Simulation summary

Q: What does r²SCAN+D3(BJ)+SOC give for a neutral interstitial H atom in TaWN2 (space group Pmm2, no. 25) (supercell of 24 atoms)?
A: The density of states within about 0.4 eV of the Fermi level is 0.377 states/eV per atom.

Task: estimate the LDA result for Zr2CN (space group C2/m, no. 12).
Answer: density of states within about 0.4 eV of the Fermi level 0.288 states/eV per atom